First-principles data

Compound	Symmetry	Theory	Imaginary dielectric function ε_2 (interband only) at 3 eV	Imaginary dielectric function ε_2 (interband only) at 5 eV
LaMg2Au4In	R-3m	r²SCAN	8.7	4.4